Calculated properties

vanadium in place of an ruthenium atom in amorphous Ru$_{37}$Ta$_{37}$N$_{26}$, mean over sites
functional: RPBE on r2SCAN geometries
remark: not checked against measurements; a learned potential made the glass; only 2 sites gave a value
substitution energy relative to bulk V and bulk Ru: -0.13 eV

Be atom occupying an W site in amorphous W$_2$C, mean over sites
functional: RPBE on r2SCAN geometries
remark: not checked against measurements; a learned potential made the glass
substitution energy relative to bulk Be and bulk W: 0.06 eV

Si atom occupying an W site in amorphous W$_{39}$Si$_{23}$N$_{38}$, mean over sites
functional: PBEsol on r2SCAN geometries
remark: not checked against measurements; a learned potential made the glass
substitution energy relative to bulk Si and bulk W: 0.14 eV

single rhodium solute atom on a substitutional site 5.4 Å below the (100) surface of copper
functional: r2SCAN+rVV10 on rescaled rev-vdW-DF2 geometries
remark: the same calculation in rev-vdW-DF2 missed its lab check on pure metals
energy to replace one copper atom with rhodium using the elemental solids as reservoirs: -0.02 eV

TiN(100) surface with one top-plane N atom replaced by Ni, Ni relaxes off the site
functional: RPBE on rescaled rev-vdW-DF2 geometries
remark: the same calculation in rev-vdW-DF2 missed its lab check on pure metals
substitution energy (Ni taken from ferromagnetic solid Ni, N returned to gaseous NH3 minus 3/2 H2): 2.03 eV
energy change on moving the impurity to this site from an equivalent site 4.3 Å below the surface: -1.87 eV

Ge atom occupying an Mo site in amorphous Mo$_2$C, mean over sites
functional: PBEsol on r2SCAN geometries
remark: not checked against measurements; a learned potential made the glass
substitution energy relative to bulk Ge and bulk Mo: 0.36 eV

single zirconium solute atom on a substitutional site 1.2 Å below the (110) surface of rhodium
functional: RPBE on rescaled rev-vdW-DF2 geometries
remark: the same calculation in rev-vdW-DF2 missed its lab check on pure metals
energy to replace one rhodium atom with zirconium using the elemental solids as reservoirs: -2.58 eV
energy change on moving the impurity to this site from an equivalent site 5.2 Å below the surface: -0.41 eV

single arsenic solute atom on a substitutional site 0.3 Å below the (10-11) surface of ruthenium
functional: BEEF-vdW on rescaled rev-vdW-DF2 geometries
remark: the same calculation in rev-vdW-DF2 missed its lab check on pure metals
ΔE for host + AsH$_3$(g) → host with As in place of one Ru + 3/2 H$_2$(g) + Ru(s): -1.96 eV
energy change on moving the impurity to this site from an equivalent site 4.4 Å below the surface: -1.99 eV

Si-terminated C49-TiSi$_2$(021) surface with one Si atom of its top plane replaced by Ta, axes a < c < b
functional: BEEF-vdW on rescaled rev-vdW-DF2 geometries
remark: the same calculation in rev-vdW-DF2 missed its lab check on pure metals; the real surface would probably be partly covered by its own adatoms; metastable, as the impurity lies lower away from the site
energy to replace one silicon atom with tantalum using the elemental solids as reservoirs: 1.86 eV
energy change on moving the impurity to this site from an equivalent site 5.4 Å below the surface: 0.42 eV

Ga_Ti defect 5.1 Å beneath the Si/Ti-terminated (210) surface of TiSi, axes b < c < a
functional: BEEF-vdW on rescaled rev-vdW-DF2 geometries
remark: the same calculation in rev-vdW-DF2 missed its lab check on pure metals
ΔE for host + GaH$_3$(g) → host with Ga in place of one Ti + 3/2 H$_2$(g) + Ti(s): 2.22 eV

S-for-N substitution at one site in the top plane of the N-terminated epsilon-TaN(10-11) surface
functional: rev-vdW-DF2
remark: this method missed its lab check on pure metals
substitution energy (S taken from gaseous H2S minus H2, N returned to gaseous NH3 minus 3/2 H2): -1.04 eV
energy change on moving the impurity to this site from an equivalent site 4.8 Å below the surface: -3.82 eV

substitutional Ga on the Si site 2.3 Å below the Mo/Si-terminated (110) surface of tetragonal MoSi$_2$
functional: RPBE on rescaled rev-vdW-DF2 geometries
remark: the same calculation in rev-vdW-DF2 missed its lab check on pure metals
ΔE for host + GaH$_3$(g) → host with Ga in place of one Si + 3/2 H$_2$(g) + Si(s): -0.38 eV
energy change on moving the impurity to this site from an equivalent site 4.5 Å below the surface: 0.10 eV

Al/Ru-terminated RuAl(110) with one Al atom 2.1 Å below the surface replaced by Nb
functional: BEEF-vdW on rescaled rev-vdW-DF2 geometries
remark: the same calculation in rev-vdW-DF2 missed its lab check on pure metals
energy to replace one aluminum atom with niobium using the elemental solids as reservoirs: -0.17 eV
energy change on moving the impurity to this site from an equivalent site 4.2 Å below the surface: -0.06 eV

substitutional Ir at a lattice site 1.9 Å below the ferromagnetic Co(0001) surface
functional: RPBE on rescaled rev-vdW-DF2 geometries
remark: the same calculation in rev-vdW-DF2 missed its lab check on pure metals
Ir_Co defect formation energy (μ_Ir from solid Ir, μ_Co from ferromagnetic bulk Co): 0.19 eV
energy change on moving the impurity to this site from an equivalent site 4.0 Å below the surface: 0.12 eV

Mg in place of one Si atom 0.4 Å below the Si-terminated ZrSi2(021) surface, axes c < a < b
functional: RPBE on rescaled rev-vdW-DF2 geometries
remark: the same calculation in rev-vdW-DF2 missed its lab check on pure metals
energy to replace one silicon atom with magnesium using the elemental solids as reservoirs: 0.53 eV
energy change on moving the impurity to this site from an equivalent site 5.3 Å below the surface: -0.67 eV

Be atom occupying an Ru site in amorphous Ru$_{50}$Ti$_{50}$, mean over sites
functional: RPBE on r2SCAN geometries
remark: not checked against measurements; a learned potential made the glass
substitution energy relative to bulk Be and bulk Ru: 0.18 eV

single palladium solute atom on a substitutional site 4.5 Å below the (0001) surface of titanium
functional: rev-vdW-DF2
remark: this method missed its lab check on pure metals; magnetic, but relaxed without spin
energy to replace one titanium atom with palladium using the elemental solids as reservoirs: -1.00 eV

Zn atom occupying an Cu site in amorphous Cu$_{50}$Ta$_{50}$, mean over sites
functional: DFT-r2SCAN
remark: not checked against measurements; a learned potential made the glass; only 2 sites gave a value
substitution energy relative to bulk Zn and bulk Cu: -0.10 eV

substitutional In at the Ni site 1.4 Å below the Al-terminated NiAl(100) surface, In relaxes off the site
functional: rev-vdW-DF2
remark: this method missed its lab check on pure metals; the clean slab may be magnetic; metastable, as the impurity lies over 1 eV lower away from the site
formation energy of substitutional In on the Ni site relative to InH$_3$(g) − 3/2 H$_2$(g) and ferromagnetic Ni(s): 0.25 eV

single aluminum solute atom on a substitutional site 3.1 Å below the (100) surface of tungsten
functional: rev-vdW-DF2
remark: this method missed its lab check on pure metals
energy to replace one tungsten atom with aluminum using the elemental solids as reservoirs: 0.03 eV
energy change on moving the impurity to this site from an equivalent site 4.6 Å below the surface: -0.47 eV

Sn on Zr's site in amorphous Cu50Zr50, mean over sites
functional: PBEsol on r2SCAN geometries
remark: not checked against measurements; a learned potential made the glass; only 1 site gave a value
substitution energy relative to bulk Sn and bulk Zr: -0.58 eV

Si/Ti-terminated Ti$_5$Si$_3$(0001) with one Si atom 2.6 Å below the surface replaced by In
functional: BEEF-vdW on rescaled rev-vdW-DF2 geometries
remark: the same calculation in rev-vdW-DF2 missed its lab check on pure metals
ΔE for host + InH$_3$(g) → host with In in place of one Si + 3/2 H$_2$(g) + Si(s): 0.38 eV

Hf on Ni's site in amorphous Ni55W45, mean over sites
functional: DFT-r2SCAN
remark: not checked against measurements; a learned potential made the glass
substitution energy relative to bulk Hf and bulk Ni: 0.29 eV

Y atom occupying an Ta site in amorphous Ir$_{45}$Ta$_{55}$, mean over sites
functional: DFT-r2SCAN
remark: not checked against measurements; a learned potential made the glass; only 2 sites gave a value
substitution energy relative to bulk Y and bulk Ta: 1.89 eV

Rh in place of one Mo atom 1.4 Å below the Mo(100) surface
functional: r2SCAN+rVV10 on rescaled rev-vdW-DF2 geometries
remark: the same calculation in rev-vdW-DF2 missed its lab check on pure metals
energy to replace one molybdenum atom with rhodium using the elemental solids as reservoirs: 0.58 eV
energy change on moving the impurity to this site from an equivalent site 4.6 Å below the surface: 0.18 eV

one Sc atom filling a single Al vacancy in the top atomic layer of the Al-terminated (110) facet of Al$_3$Ta
functional: rev-vdW-DF2
remark: this method missed its lab check on pure metals
energy to replace one aluminum atom with scandium using the elemental solids as reservoirs: 0.40 eV
energy change on moving the impurity to this site from an equivalent site 5.3 Å below the surface: -0.58 eV

zirconium replacing one silicon atom in the topmost atomic plane of the cobalt/silicon-terminated (100) surface of CoSi
functional: RPBE on rescaled rev-vdW-DF2 geometries
remark: the same calculation in rev-vdW-DF2 missed its lab check on pure metals; the clean slab may be magnetic
energy to replace one silicon atom with zirconium using the elemental solids as reservoirs: 0.08 eV

vanadium in place of an zirconium atom in amorphous Ni$_{50}$Zr$_{50}$, mean over sites
functional: PBEsol on r2SCAN geometries
remark: not checked against measurements; a learned potential made the glass; only 2 sites gave a value
substitution energy relative to bulk V and bulk Zr: 0.76 eV

Pt atom occupying an Ru site in amorphous Ru$_{70}$Ta$_{30}$, mean over sites
functional: RPBE on r2SCAN geometries
remark: not checked against measurements; a learned potential made the glass
substitution energy relative to bulk Pt and bulk Ru: -0.41 eV

V on Ti's site in amorphous Ru50Ti50, mean over sites
functional: DFT-r2SCAN
remark: not checked against measurements; a learned potential made the glass; only 1 site gave a value
substitution energy relative to bulk V and bulk Ti: 0.53 eV

Hf_Si defect 1.9 Å beneath the Co/Si-terminated (110) surface of CoSi$_2$
functional: RPBE on rescaled rev-vdW-DF2 geometries
remark: the same calculation in rev-vdW-DF2 missed its lab check on pure metals
energy to replace one silicon atom with hafnium using the elemental solids as reservoirs: 0.19 eV
energy change on moving the impurity to this site from an equivalent site 3.8 Å below the surface: -0.13 eV

Si atom occupying an Ti site in amorphous Ru$_{50}$Ti$_{50}$, mean over sites
functional: PBEsol on r2SCAN geometries
remark: not checked against measurements; a learned potential made the glass; only 1 site gave a value
substitution energy relative to bulk Si and bulk Ti: -0.67 eV